crystal & system & theory & remark & result \\
\hline
an antiparallel bilayer of MgBr2 on ZrSe2 sliding from AbC AcB to AbC BaC stacking & sites lettered from the bottom, anions in capitals, strained to a common lattice & LDA & not checked against measurements & peak sliding shear stress from the AbC AcB stacking configuration 330 MPa \\
bilayer of GaSe-type Ga2SSe (S-Ga-Ga-Se from the bottom) on SnS2 sliding from AbC AbbA to AbC BccB stacking & stacking listed bottom to top, anions in uppercase, layers strained to a common in-plane lattice constant & r2SCAN+rVV10 & not checked against measurements; the shear stress is rough & peak interlayer shear stress (out of AbC BccB stacking) 300 MPa \\
bilayer of GaSe-type Ga2SSe (S-Ga-Ga-Se from the bottom) on HfS2 sliding from AbC AccA to AbC BaaB stacking & stacking listed bottom to top, anions in uppercase, layers strained to a common in-plane lattice constant & LDA & not checked against measurements & peak interlayer shear stress out of AbC AccA stacking 393 MPa \\
a bilayer of SnSSe (S-Sn-Se from the bottom) on SnS2 sliding from AbC AbC to AbC BcA stacking & sites lettered from the bottom, anions in capitals, strained to a common lattice & LDA & not checked against measurements & interlayer shear strength τ$_{s}$ out of AbC AbC stacking 638 MPa \\
bilayer of GaSe-type GaInS2 (S-In-Ga-S from the bottom) on ZrS2 sliding from AbC AccA to AbC BaaB stacking & stacking listed bottom to top, anions in uppercase, layers strained to a common in-plane lattice constant & r2SCAN+rVV10 & not checked against measurements; the shear stress is rough & peak interlayer shear stress out of AbC AccA stacking 339 MPa \\
bilayer of α-In2Se3-type Ga2S3 (fourfold side down) on α-In2Se3-type Ga2S3 (fourfold side up) sliding from AcBbA BaAcB to AcBbA CbBaC stacking & stacking notation starts at the bottom, capitals mark anions & rev-vdW-DF2 & not checked against measurements & peak interlayer shear stress (out of AcBbA CbBaC stacking) 327 MPa \\
bilayer of GaSe-type GaInS2 (S-In-Ga-S from the bottom) on SnS2 sliding from AbC AbbA to AbC BccB stacking & stacking listed bottom to top, anions in uppercase, layers strained to a common in-plane lattice constant & r2SCAN+rVV10 & not checked against measurements; the shear stress is rough & peak interlayer shear stress (out of AbC BccB stacking) 308 MPa \\
antiparallel bilayer of boron phosphide on MoS2 sliding from AbA Ba to AbA Cb stacking & stacking listed bottom to top, anions in uppercase, layers strained to a common in-plane lattice constant & rev-vdW-DF2 & not checked against measurements & peak interlayer shear stress (out of AbA Cb stacking) 607 MPa \\